ScMgPd2 (Fm-3m) | DFT (r2SCAN) | states at the Fermi level: 0.57 per eV per atom
Ta4WMn5 (P4/mmm) | DFT (r2SCAN) | states at the Fermi level: 0.29 per eV per atom
Zr2Ag (P4/nmm) | DFT (r2SCAN) | states at the Fermi level: 1.03 per eV per atom
Th2Cd3Sn3 (Pmmm) | DFT (r2SCAN) | states at the Fermi level: 0.56 per eV per atom
CrMnNi4Sn2 (R-3m) | DFT (r2SCAN) | states at the Fermi level: 0.56 per eV per atom
SrPt4Tl (F-43m) | DFT (r2SCAN) | states at the Fermi level: 0.29 per eV per atom
Na3Sc3CrTe8 (R-3m) | r²SCAN+rVV10 | states at the Fermi level: 0.16 per eV per atom
Mg4Pt2InGe (P-6m2) | DFT (r2SCAN) | states at the Fermi level: 0.16 per eV per atom
Ag2ZnIn (P4/mmm) | DFT (r2SCAN) | states at the Fermi level: 0.21 per eV per atom
HfNiPtAl (F-43m) | DFT (r2SCAN) | states at the Fermi level: 0.58 per eV per atom
Mg2Rh5Si2As (P4/mbm) | DFT (r2SCAN) | states at the Fermi level: 0.21 per eV per atom
Sc2ZrRh5B2 (P4/mbm) | DFT (r2SCAN) | states at the Fermi level: 0.20 per eV per atom
La2RuPt (P4/mmm) | DFT (r2SCAN) | states at the Fermi level: 0.27 per eV per atom
LaCr6S8 (R-3) | DFT (r2SCAN) | states at the Fermi level: 0.19 per eV per atom
La2Au4Zn3Ga (P-4m2) | DFT (r2SCAN) | states at the Fermi level: 0.62 per eV per atom
BaAuAlGe2 (I4mm) | DFT (r2SCAN) | states at the Fermi level: 0.30 per eV per atom
MgCrN2 (Pna21) | DFT (r2SCAN) | states at the Fermi level: 0.11 per eV per atom
Ti2MnNi2Al5 (P4/mbm) | DFT (r2SCAN) | states at the Fermi level: 0.46 per eV per atom
MnNbTe5 (P2_1/m) | r²SCAN+rVV10 | states at the Fermi level: 0.31 per eV per atom
Sr2EuMoO6 (P2_1/c) | DFT (r2SCAN) | states at the Fermi level: 0.31 per eV per atom
Ag2Au9Ga (P4/mmm) | DFT (r2SCAN) | states at the Fermi level: 0.28 per eV per atom
Ni2Pd3Pt2 (C2/m) | DFT (r2SCAN) | states at the Fermi level: 0.81 per eV per atom
BaCd2SbP (P3m1) | r²SCAN+rVV10 | states at the Fermi level: 0.005 per eV per atom
Hg2Cd (I4/mmm) | DFT (r2SCAN) | states at the Fermi level: 0.28 per eV per atom